Simulation summary

- zirconium diboride (ZrB2) (space group No. 191), Ti diffusing interstitially: RPBE on r2SCAN geometries (remark: not checked against measurements; may not be converged with the cell's size; a lower path may be missing) highest saddle-point energy along the Ti diffusion path relative to bulk Ti 11.65 eV
- molybdenum disilicide (MoSi2) (space group No. 139), In diffusing interstitially: optB86b-vdW on r2SCAN geometries (remark: not checked against measurements; may not be converged with the cell's size; a lower, disordered structure isn't counted) highest saddle-point energy along the In diffusion path relative to bulk In 8.84 eV
- TaN (space group P-62m), Cu migration by the interstitial mechanism: r²SCAN (remark: not checked against measurements; may not be converged with the cell's size) highest saddle-point energy along the Cu diffusion path relative to bulk Cu 9.25 eV
- Ta (space group P42/mnm), Ag migration by the interstitial mechanism: PBEsol on r2SCAN geometries (remark: not checked against measurements; a lower path may be missing) highest saddle-point energy along the Ag diffusion path relative to bulk Ag 5.18 eV